First-principles data

r²SCAN+U gives a (001) slab of orthorhombic LiMnPO$_4$ (Cmcm) (outermost layer a half-occupied layer of Mn, subsurface O) a surface energy of 0.92 J/m².